Computed values

Task: estimate the DFT-r2SCAN result for a neutral chlorine self-interstitial in K₂NaMnCl₆ (space group No. 87) (30-atom cell).
Answer: maximum host-atom displacement Δr_max 0.793 Å

Q: What does DFT-r2SCAN give for the neutral yttrium vacancy (14-fold site) in Y₆NiIn₂ (space group No. 189) (27-atom cell)?
A: The maximum host-atom displacement Δr_max is 0.402 Å.

Task: estimate the DFT-r2SCAN result for neutral interstitial xenon in Rb₃TaS₂Se₂ (space group No. 42) (32-atom cell).
Answer: maximum host-atom displacement Δr_max 1.093 Å

Q: What does DFT-r2SCAN give for neutral interstitial nitrogen in TiNbZn₂ (space group No. 123) (32-atom cell)?
A: The maximum host-atom displacement Δr_max is 0.113 Å.

Task: estimate the DFT-r2SCAN result for a neutral Li interstitial in LaLuNb2O8 (space group P2) (24-atom cell).
Answer: maximum host-atom displacement Δr_max 0.227 Å

Q: What does DFT-HSE06 give for the neutral selenium vacancy (4-fold site) in NaAlSe₂ (space group No. 12) (32-atom cell)?
A: The maximum host-atom displacement Δr_max is 0.275 Å.

Task: estimate the DFT-PBEsol result for the neutral oxygen vacancy (site 2 of 3) in barium uranate (space group No. 57) (24-atom cell).
Answer: maximum host-atom displacement Δr_max 0.221 Å

Q: What does DFT-r2SCAN give for a neutral oxygen self-interstitial in Rb₂KNbO₄ (space group No. 121) (32-atom cell)?
A: The maximum host-atom displacement Δr_max is 0.566 Å.